ordered ZnTe0.2Se0.8 [I-4m2] was studied in r2SCAN, where its slope of Eg versus pressure equals 62.1 meV/GPa, its calculated dE_g/d ln V equals -3.82 eV, its calculated dE_g^dir/d ln V equals -3.82 eV and its bulk modulus under hydrostatic loading equals 61.6 GPa.
Cu2ZnIn2S5 [Cm] was studied in r2SCAN, where its slope of Eg versus pressure equals 46.1 meV/GPa, its calculated dE_g/d ln V equals -3.41 eV, its calculated dE_g^dir/d ln V equals -3.39 eV and its bulk modulus under hydrostatic loading equals 74.0 GPa.
Within r2SCAN+rVV10, Sr2ZnHfSe5 [Cmc21] is found to have a slope of Eg versus pressure of -50.5 meV/GPa, a calculated dE_g/d ln V of 2.40 eV, a calculated dE_g^dir/d ln V of 2.14 eV and a bulk modulus under hydrostatic loading of 47.6 GPa.
Within r2SCAN+rVV10, BaTe2 [C2/c] is found to have a slope of Eg versus pressure of -5.0 meV/GPa, a calculated dE_g/d ln V of 0.13 eV, a calculated dE_g^dir/d ln V of 0.48 eV and a bulk modulus under hydrostatic loading of 26.7 GPa.
La4CoCl5 [C2/m] was studied in r2SCAN+rVV10, where its slope of Eg versus pressure equals -47.5 meV/GPa, its calculated dE_g/d ln V equals 1.22 eV, its calculated dE_g^dir/d ln V equals 1.75 eV and its bulk modulus under hydrostatic loading equals 25.7 GPa.
MgV6O5F19 [P1] was studied in r2SCAN+U+rVV10, where its slope of Eg versus pressure equals -12.7 meV/GPa, its calculated dE_g/d ln V equals 0.41 eV, its calculated dE_g^dir/d ln V equals 0.40 eV, its volume dependence of the magnetic moment, ∂ln m/∂ln V equals 0.03 and its bulk modulus under hydrostatic loading equals 32.5 GPa.
Li2PO2N [Cmc21] was studied in r2SCAN, where its slope of Eg versus pressure equals 83.8 meV/GPa, its calculated dE_g/d ln V equals -7.91 eV, its calculated dE_g^dir/d ln V equals -7.95 eV and its bulk modulus under hydrostatic loading equals 94.3 GPa.
Within r2SCAN, Ba3(BO3)P [P63/mmc] is found to have a slope of Eg versus pressure of -63.5 meV/GPa, a calculated dE_g/d ln V of 2.93 eV, a calculated dE_g^dir/d ln V of 1.13 eV and a bulk modulus under hydrostatic loading of 46.1 GPa.